First-principles data

Crystal & Symmetry & Case & Functional & Cleavage energy Ecl [J/m²] \\
\hline
CdCl2-type cadmium bromide & - & 2D sheet, layer count 3 & CHGNet 0.3.0+D3(BJ) (machine-learned potential) & 0.2 \\
BiSbTe3 & Cm & sheet, 2 layers & r²SCAN+D3(BJ) & 0.5 \\
Mo2SnTe8W & Pm & 2D sheet, layer count 2 & PBE+D3(BJ) & 0.6 \\
beta-V2O5 & P21/m & sheet, 2 layers & PET-MAD-S 1.6+D3(BJ) (machine-learned potential) & 0.4 \\
MgBrI & P3m1 & sheet, 3 layers & LDA & 0.1 \\
BN (boron nitride) & Fmm2 & 2D sheet, layer count 4 & rev-vdW-DF2 & 0.4 \\
Mo3S8W & Pm & 2D sheet, layer count 2 & PBE+D3(BJ) & 0.6 \\
GeI2LaY & R3m & 2D sheet, layer count 2 & SevenNet-0+D3(BJ) (machine-learned potential) & 0.2 \\
S5SeTh2 & Pm & 2D sheet, layer count 2 & rVV10 & 0.3 \\
HfSeTe & P3m1 & 2D sheet, layer count 2 & PBE+D3(BJ) & 0.5 \\
ClCuFH & R3m & 2D sheet, layer count 4 & r²SCAN+D3(BJ)-ATM & 1.1 \\
Bi2S3Sb2Se3 & Cm & 2D sheet, 1 layer thick & SevenNet-l3i5+D3(BJ) (machine-learned potential) & 0.4 \\
Ge2S5SbSc & P3m1 & 2D sheet, layer count 2 & rev-vdW-DF2 & 0.4 \\
PdTiMoS6 & Cm & sheet, 1 layer & PBE+D3(BJ) & 0.6 \\
CrBr3 (chromium tribromide) & R-3 & 2D sheet, layer count 2 & LDA & 0.2 \\
LaOBiS2 & P4/nmm & sheet, 1 layer & PBE+D3 & 0.8 \\
GaInS2 & P3m1 & 2D sheet, layer count 4 & PBE+D3(BJ) & 0.3 \\
PtS2Se2Sn & Pm & 2D sheet, layer count 3 & PBE+D3(BJ) & 0.5 \\
1T-PtSe2 & P-3m1 & sheet, 1 layer & PBE+D3(BJ) & 0.6 \\
TiAsCl & P3m1 & sheet, 3 layers & PET-MAD-S 1.6+D3(BJ) (machine-learned potential) & 0.5 \\
Se4SnTi & Pmn21 & 2D sheet, 1 layer thick & optB88-vdW & 0.4 \\
molybdenum trioxide-II & - & 2D sheet, layer count 2 & rev-vdW-DF2 & 0.3 \\
AgP2SbSe6 & C2 & sheet, 2 layers & PBE+D3(BJ) & 0.3 \\
γ-GaSe & R3m & sheet, 3 layers & PBE+D3(BJ) & 0.3 \\
AsP2Sb & P1 & 2D sheet, layer count 3 & SevenNet-l3i5+D3(BJ) (machine-learned potential) & 0.8 \\
Bi2MnTe4 & R-3m & 2D sheet, 1 layer thick & LDA & 0.3 \\
GaIn3SSe3 & Pm & 2D sheet, 1 layer thick & PBE+D3(BJ) & 0.3 \\
alpha-SnO & P4/nmm & sheet, 5 layers & LDA & 0.6 \\
GeSb2Se4 & R3m & sheet, 2 layers & r²SCAN+rVV10 & 0.4 \\
GaInSeTe & P3m1 & 2D sheet, layer count 2 & SevenNet-0+D3(BJ) (machine-learned potential) & 0.4 \\
Bi2Sb2SeTe5 & Pm & 2D sheet, layer count 2 & PBE+D3(BJ) & 0.5 \\
BrClN2Ti2 & Pmm2 & 2D sheet, 1 layer thick & MACE-MPA-0+D3(BJ) (machine-learned potential) & 0.3 \\